crystal & symmetry & method & result \\
\hline
UNH & R-3m & r²SCAN & volume 13.1 Å³/atom \\
rhombohedral BaPtCl$_6$ & R-3m, #166 & r2SCAN+rVV10 & nearest neighbours (Pt–Cl) 2.33 Å; nearest neighbours (Ba–Cl) 3.23 Å \\
Ni2RhZn & Cmmm & r²SCAN & permittivity at 633 nm (ε1) -12; permittivity at 633 nm (ε2) 19 \\
tetragonal VNi$_5$Zn$_4$ & P4/mmm, #123 & r²SCAN & states at the Fermi level per eV per atom of its element (V 3d) 1.43; states at the Fermi level per eV per atom of its element (Ni 3d) 0.46; states at the Fermi level per eV per atom of its element (Zn 3d) 0.011 \\
orthorhombic Y$_2$Pd$_5$Ga$_3$ & Cmc2$_1$, #36 & r²SCAN & states at the Fermi level 0.40 per eV per atom \\
orthorhombic Y$_5$RuBi$_2$ & Pnma, #62 & r2SCAN+rVV10 & volume 27.7 Å³/atom \\
monoclinic Sr$_2$YMoO$_6$ & P2$_1$/c, #14 & r2SCAN+U & magnetisation 0.084 T \\
rhombohedral CaMgIn$_2$Cl$_6$ & R-3, #148 & r2SCAN+rVV10 & mean electron effective mass 0.65 m_e \\
NbCoRhGa & F-43m & r²SCAN & electrons per atom (filled shells, Nb 4d) 4.2; band centre from the Fermi level (filled shells, Nb 4d) -3.17 eV; electrons per atom (filled shells, Co 3d) 7.8; band centre from the Fermi level (filled shells, Co 3d) -2.48 eV; electrons per atom (filled shells, Rh 4d) 8.2; band centre from the Fermi level (filled shells, Rh 4d) -3.49 eV \\
hexagonal GdCl$_3$ & - & r²SCAN & mean spins with what they induce (Gd) 7 μB \\
tetragonal Ce$_2$CuIn$_8$ & P4/mmm, #123 & r²SCAN & nearest neighbours (Cu–In) 2.79 Å; nearest neighbours (In–In) 2.96 Å; nearest neighbours (Ce–In) 3.28 Å \\
tetragonal Sc$_2$MgCrC & P4/mmm, #123 & r²SCAN & resistivity times mean free path along worst axis 35.2 ×10⁻¹⁶ Ω m²; spin polarisation of current -10 % \\